Calculated properties

Q: What does r2SCAN meta-GGA give for CdO (P4_2/mnm, tetragonal)?
A: The field gradient Vzz (Cd) is 8.80 ×10²¹ V/m², the field gradient's asymmetry (Cd) is 0.12, the field gradient Vzz (O) is 1.63 ×10²¹ V/m², the field gradient's asymmetry (O) is 0.79, the quadrupole coupling size (O) is 1.01 MHz and the highest NQR line (O) is 0.277 MHz.

Task: estimate the r2SCAN meta-GGA result for Li2PaPd5 (I4/mmm, tetragonal).
Answer: field gradient Vzz (Li) -0.04 ×10²¹ V/m²

Q: What does r2SCAN meta-GGA give for W2MoB (Cmcm)?
A: The field gradient Vzz (W) is 9.14 ×10²¹ V/m², the field gradient's asymmetry (W) is 0.27, the field gradient Vzz (Mo) is 1.77 ×10²¹ V/m², the field gradient's asymmetry (Mo) is 0.90, the quadrupole coupling size (Mo) is 0.940 MHz and the highest NQR line (Mo) is 0.253 MHz.

Task: estimate the r2SCAN+rVV10 result for Ba2Ti3S8 (C2/m, monoclinic).
Answer: field gradient Vzz (Ba) -13.8 ×10²¹ V/m², field gradient's asymmetry (Ba) 0.24, quadrupole coupling size (Ba) 79.0 MHz and highest NQR line (Ba) 39.9 MHz

Q: What does r2SCAN meta-GGA give for RhPd2PtSn2 (Pmc2_1, orthorhombic)?
A: The field gradient Vzz (Rh) is -3.75 ×10²¹ V/m² and the field gradient's asymmetry (Rh) is 0.39.

Task: estimate the r2SCAN meta-GGA result for ordered Cd0.5Zn0.5O (Pna2_1, orthorhombic).
Answer: field gradient Vzz (Cd) 2.47 ×10²¹ V/m², field gradient's asymmetry (Cd) 0.68, field gradient Vzz (Zn) 0.77 ×10²¹ V/m², field gradient's asymmetry (Zn) 0.22, quadrupole coupling size (Zn) 2.27 MHz and highest NQR line (Zn) 0.673 MHz

Q: What does r2SCAN+rVV10 give for ScPu2Br6 (C2/m, monoclinic)?
A: The field gradient Vzz (Sc) is -1.76 ×10²¹ V/m², the field gradient's asymmetry (Sc) is 0.56, the quadrupole coupling size (Sc) is 9.36 MHz and the highest NQR line (Sc) is 1.94 MHz.

Task: estimate the r2SCAN meta-GGA result for Ba8RhCuAu2 (P2/m, monoclinic).
Answer: field gradient Vzz (Rh) -1.15 ×10²¹ V/m², field gradient's asymmetry (Rh) 0.66, field gradient Vzz (Cu) -1.49 ×10²¹ V/m², field gradient's asymmetry (Cu) 0.97, quadrupole coupling size (Cu) 7.93 MHz and highest NQR line (Cu) 4.54 MHz

Task: estimate the r2SCAN+rVV10 result for C6H12N4OS (P-1, triclinic).
Answer: field gradient Vzz (O) 18.8 ×10²¹ V/m², field gradient's asymmetry (O) 0.66, quadrupole coupling size (O) 11.7 MHz, highest NQR line (O) 3.27 MHz, field gradient Vzz (S) 20.9 ×10²¹ V/m² and field gradient's asymmetry (S) 0.48

Q: What does r2SCAN meta-GGA give for La3CuAu2 (Cmmm, orthorhombic)?
A: The field gradient Vzz (Cu) is 1.02 ×10²¹ V/m², the field gradient's asymmetry (Cu) is 0.65, the quadrupole coupling size (Cu) is 5.42 MHz and the highest NQR line (Cu) is 2.90 MHz.

Task: estimate the r2SCAN+U result for Rb3CaNi2F9 (P-3m1).
Answer: field gradient Vzz (Ca) -0.54 ×10²¹ V/m², field gradient's asymmetry (Ca) 0.00, quadrupole coupling size (Ca) 0.532 MHz, highest NQR line (Ca) 0.114 MHz, field gradient Vzz (Ni) 0.036 ×10²¹ V/m² and field gradient's asymmetry (Ni) 0.00

Task: estimate the r2SCAN+rVV10 result for Tl2AuSbBr6 (P1).
Answer: field gradient Vzz (Sb) 1.70 ×10²¹ V/m², field gradient's asymmetry (Sb) 0.84, quadrupole coupling size (Sb) 22.4 MHz and highest NQR line (Sb) 6.07 MHz

Task: estimate the r2SCAN meta-GGA result for BaCaAuZn (Amm2).
Answer: field gradient Vzz (Ba) 3.83 ×10²¹ V/m², field gradient's asymmetry (Ba) 0.88, quadrupole coupling size (Ba) 21.9 MHz, highest NQR line (Ba) 12.3 MHz, field gradient Vzz (Ca) 1.96 ×10²¹ V/m² and field gradient's asymmetry (Ca) 0.60

Task: estimate the r2SCAN meta-GGA result for MgCoB4 (Pbam, orthorhombic).
Answer: field gradient Vzz (Mg) -0.42 ×10²¹ V/m², field gradient's asymmetry (Mg) 0.09, quadrupole coupling size (Mg) 2.02 MHz, highest NQR line (Mg) 0.604 MHz, field gradient Vzz (Co) 8.06 ×10²¹ V/m² and field gradient's asymmetry (Co) 0.25

Task: estimate the r2SCAN+rVV10 result for Ag4GeSb3Te8 (R-3m, rhombohedral).
Answer: field gradient Vzz (Ge) -0.14 ×10²¹ V/m², field gradient's asymmetry (Ge) 0.00, quadrupole coupling size (Ge) 0.683 MHz, highest NQR line (Ge) 0.114 MHz, field gradient Vzz (Sb) 1.23 ×10²¹ V/m² and field gradient's asymmetry (Sb) 0.05

Task: estimate the r2SCAN+rVV10 result for MnGaAlSe4 (I-4, tetragonal).
Answer: field gradient Vzz (Se) -17.1 ×10²¹ V/m² and field gradient's asymmetry (Se) 0.92

Task: estimate the r2SCAN+rVV10 result for LaIn2GaI6 (R3, rhombohedral).
Answer: field gradient Vzz (La) 1.21 ×10²¹ V/m², field gradient's asymmetry (La) 0.00, quadrupole coupling size (La) 6.00 MHz, highest NQR line (La) 1.29 MHz, field gradient Vzz (Ga) 0.74 ×10²¹ V/m² and field gradient's asymmetry (Ga) 0.00

Task: estimate the r2SCAN meta-GGA result for CuHg3S4 (Pmn2_1, orthorhombic).
Answer: field gradient Vzz (Cu) -1.11 ×10²¹ V/m², field gradient's asymmetry (Cu) 0.35, quadrupole coupling size (Cu) 5.89 MHz and highest NQR line (Cu) 3.00 MHz

Task: estimate the r2SCAN meta-GGA result for Hf2Ti3P2 (C2/m).
Answer: field gradient Vzz (Hf) -14.9 ×10²¹ V/m², field gradient's asymmetry (Hf) 0.19, quadrupole coupling size (Hf) 1214 MHz, highest NQR line (Hf) 259 MHz, field gradient Vzz (P) 2.23 ×10²¹ V/m² and field gradient's asymmetry (P) 0.83

Q: What does r2SCAN meta-GGA give for ZrTa2Mn9 (R-3m)?
A: The field gradient Vzz (Zr) is -2.70 ×10²¹ V/m², the field gradient's asymmetry (Zr) is 0.15, the quadrupole coupling size (Zr) is 11.5 MHz, the highest NQR line (Zr) is 3.44 MHz, the field gradient Vzz (Ta) is -3.20 ×10²¹ V/m² and the field gradient's asymmetry (Ta) is 0.96.

Q: What does r2SCAN meta-GGA give for MgMnPd14 (P4/mmm)?
A: The field gradient Vzz (Mg) is -0.08 ×10²¹ V/m², the field gradient's asymmetry (Mg) is 0.00, the quadrupole coupling size (Mg) is 0.408 MHz, the highest NQR line (Mg) is 0.122 MHz, the field gradient Vzz (Mn) is -0.18 ×10²¹ V/m² and the field gradient's asymmetry (Mn) is 0.00.

Task: estimate the r2SCAN+rVV10 result for BaZrSe3 (Pnma).
Answer: field gradient Vzz (Ba) 3.75 ×10²¹ V/m², field gradient's asymmetry (Ba) 0.84, quadrupole coupling size (Ba) 21.4 MHz, highest NQR line (Ba) 11.9 MHz, field gradient Vzz (Zr) 1.18 ×10²¹ V/m² and field gradient's asymmetry (Zr) 0.23

Task: estimate the r2SCAN meta-GGA result for LaRuSbO (P4/nmm, tetragonal).
Answer: field gradient Vzz (O) 0.07 ×10²¹ V/m², field gradient's asymmetry (O) 0.00, quadrupole coupling size (O) 0.042 MHz and highest NQR line (O) 0.012 MHz

Q: What does r2SCAN meta-GGA give for Ti2WGa (P4/mmm)?
A: The field gradient Vzz (Ga) is -3.87 ×10²¹ V/m², the field gradient's asymmetry (Ga) is 0.00, the quadrupole coupling size (Ga) is 16.0 MHz and the highest NQR line (Ga) is 8.00 MHz.

Task: estimate the r2SCAN meta-GGA result for ScMnPt6 (P4/mmm, tetragonal).
Answer: field gradient Vzz (Sc) -0.25 ×10²¹ V/m², field gradient's asymmetry (Sc) 0.00, quadrupole coupling size (Sc) 1.31 MHz, highest NQR line (Sc) 0.281 MHz, field gradient Vzz (Mn) 0.07 ×10²¹ V/m² and field gradient's asymmetry (Mn) 0.00

Task: estimate the r2SCAN meta-GGA result for Sc5CuIn3 (P63/mcm).
Answer: field gradient Vzz (Cu) -1.56 ×10²¹ V/m², field gradient's asymmetry (Cu) 0.00, quadrupole coupling size (Cu) 8.30 MHz, highest NQR line (Cu) 4.15 MHz, field gradient Vzz (In) -11.1 ×10²¹ V/m² and field gradient's asymmetry (In) 0.91

Task: estimate the r2SCAN meta-GGA result for Co2PdSe4 (C2/m, monoclinic).
Answer: field gradient Vzz (Co) 1.59 ×10²¹ V/m², field gradient's asymmetry (Co) 0.54, quadrupole coupling size (Co) 16.2 MHz and highest NQR line (Co) 3.36 MHz

Task: estimate the r2SCAN meta-GGA result for PuRhAsH (P4/nmm).
Answer: field gradient Vzz (Rh) -1.73 ×10²¹ V/m², field gradient's asymmetry (Rh) 0.74, field gradient Vzz (As) 1.18 ×10²¹ V/m², field gradient's asymmetry (As) 0.72, quadrupole coupling size (As) 8.85 MHz and highest NQR line (As) 4.79 MHz

Task: estimate the r2SCAN meta-GGA result for LaAuSi (Immm, orthorhombic).
Answer: field gradient Vzz (La) 4.28 ×10²¹ V/m², field gradient's asymmetry (La) 0.43, quadrupole coupling size (La) 21.3 MHz, highest NQR line (La) 4.48 MHz, field gradient Vzz (Si) 1.19 ×10²¹ V/m² and field gradient's asymmetry (Si) 0.65

Task: estimate the r2SCAN meta-GGA result for Mn2FeGeC (C2/m).
Answer: field gradient Vzz (Mn) -11.3 ×10²¹ V/m², field gradient's asymmetry (Mn) 0.17, quadrupole coupling size (Mn) 90.0 MHz, highest NQR line (Mn) 26.9 MHz, field gradient Vzz (Fe) -11.2 ×10²¹ V/m² and field gradient's asymmetry (Fe) 0.33

Q: What does r2SCAN meta-GGA give for Cu2PtSn (Pmmn, orthorhombic)?
A: The field gradient Vzz (Cu) is 2.11 ×10²¹ V/m², the field gradient's asymmetry (Cu) is 0.95, the quadrupole coupling size (Cu) is 11.2 MHz, the highest NQR line (Cu) is 6.40 MHz, the field gradient Vzz (Sn) is 5.12 ×10²¹ V/m² and the field gradient's asymmetry (Sn) is 0.52.

Task: estimate the r2SCAN meta-GGA result for alpha-Cu(IO3)2.
Answer: field gradient Vzz (Cu) -16.5 ×10²¹ V/m², field gradient's asymmetry (Cu) 0.09, quadrupole coupling size (Cu) 87.7 MHz and highest NQR line (Cu) 43.9 MHz